{"formula": "KTlGeCl6", "sg": "F-43m, #216", "xc": "r2SCAN+rVV10", "energy of formation [eV per atom]": -1.43}